crystal	symmetry	theory	theoretical energy gap [eV]
FeRb2O3	C2/m	r2SCAN+U	0.86